Computed values

- BaAu2S2 (101) surface (No. 141), a half layer of Au termination above BaS: r²SCAN+rVV10 filled surface states above valence top 0.18 eV, tensile surface stress averaged over directions 0.7 N/m
- Sr5(PO4)3F (P63/m), (10-11) surface, ending in half a plane of O over Sr, half a plane of O and O: r2SCAN filled surface states above valence top 0.27 eV, empty surface states below conduction bottom 1.20 eV, tensile surface stress averaged over directions 0.0 N/m
- CsUVO6 (021) surface (No. 14), O (out of CsUV2O9) termination above CsUV2O8 (out of CsUV2O9) and O: r2SCAN filled surface states above valence top 0.74 eV, tensile surface stress averaged over directions 0.4 N/m
- VP2O7 (P21), (001) surface, ending in O (out of PO2) over PO (out of PO2) and O: r²SCAN+U filled surface states above valence top 0.17 eV, tensile surface stress averaged over directions -0.3 N/m
- BaCaCo2F8 (P-1), (110) surface, ending in 2 F over F: r²SCAN+U filled surface states above valence top 0.22 eV, tensile surface stress averaged over directions 1.1 N/m
- Ag2ZnP2O7 (100) surface (No. 136), AgO2 termination above AgP2O2: r2SCAN filled surface states above valence top 0.64 eV, tensile surface stress averaged over directions -0.5 N/m
- 6H-ZnS (10-10) surface, a half layer of ZnS termination above ZnS: r2SCAN filled surface states above valence top 1.04 eV, empty surface states below conduction bottom 0.43 eV, tensile surface stress averaged over directions -0.3 N/m
- Ba5CaTe6 (010) surface (No. 12), 2 Ba termination above 2 Te: r²SCAN+rVV10 filled surface states above valence top 0.39 eV, tensile surface stress averaged over directions 0.4 N/m
- La2SiO5 (P21/c), (10-1) surface, ending in O over 2 O: r2SCAN filled surface states above valence top 0.21 eV, empty surface states below conduction bottom 0.23 eV, tensile surface stress averaged over directions 1.4 N/m
- α-CaAlF5 (11-2) surface (No. 15), F termination above F and F: r2SCAN filled surface states above valence top 0.54 eV, empty surface states below conduction bottom 0.24 eV, tensile surface stress averaged over directions 1.0 N/m
- Fe(BF4)F (110) surface (No. 15), F termination above BF: r²SCAN+U filled surface states above valence top 0.27 eV, tensile surface stress averaged over directions 0.1 N/m
- Pr3NS3 (Pnma), (001) surface, ending in S over S, Pr, Pr, Pr, NS, NS, Pr, Pr, Pr, S, S, S, S and 2 Pr: r2SCAN (remark: 4f levels left out) filled surface states above valence top 0.12 eV, tensile surface stress averaged over directions -0.2 N/m
- AgPO3 (10-1) surface (No. 14), O termination above Ag, PO2, O and P: r2SCAN filled surface states above valence top 0.15 eV, tensile surface stress averaged over directions 0.2 N/m
- Mg3Ta2O8 (001) surface (No. 15), Mg termination above O: r2SCAN filled surface states above valence top 0.42 eV, tensile surface stress averaged over directions 2.0 N/m
- Ba4Nb2O9 (P63/m), (10-14) surface, ending in 3 O over NbO2: r2SCAN filled surface states above valence top 0.27 eV, empty surface states below conduction bottom 1.01 eV, tensile surface stress averaged over directions 0.6 N/m
- LaPO4 (P21/c), (010) surface, ending in O over O and LaPO: r2SCAN filled surface states above valence top 0.12 eV, empty surface states below conduction bottom 0.24 eV, tensile surface stress averaged over directions 1.8 N/m
- Cd3(BO3)2 (010) surface (No. 58), O termination above B, 2 O and 3 Cd: r2SCAN filled surface states above valence top 1.55 eV, empty surface states below conduction bottom 0.16 eV, tensile surface stress averaged over directions -0.3 N/m
- ZnMoO4 (010) surface (No. 2), O termination above 2 O and Mo: r2SCAN filled surface states above valence top 0.26 eV, tensile surface stress averaged over directions 0.6 N/m
- CaIn2O4 (100) surface (No. 227), a half layer of Ca termination above 2 O: r2SCAN filled surface states above valence top 0.35 eV, tensile surface stress averaged over directions 1.3 N/m
- calcite CaCO3 (10-14) surface, O termination above CaCO: r2SCAN filled surface states above valence top 0.36 eV, empty surface states below conduction bottom 0.11 eV, tensile surface stress averaged over directions 0.9 N/m
- tetragonal HfO2 (101) surface, O termination above O and 2 Hf: r2SCAN filled surface states above valence top 0.25 eV, tensile surface stress averaged over directions 4.0 N/m
- tetragonal BaMoO4 (110) surface, O termination above O: r2SCAN filled surface states above valence top 0.47 eV, tensile surface stress averaged over directions 0.7 N/m
- mullite-type Bi2Ga4O9 (100) surface, Bi termination above GaO: r2SCAN filled surface states above valence top 0.58 eV, tensile surface stress averaged over directions -0.3 N/m
- orthorhombic LaBO3 (101) surface, 2 O termination above La: r2SCAN filled surface states above valence top 0.20 eV, empty surface states below conduction bottom 0.38 eV, tensile surface stress averaged over directions 0.3 N/m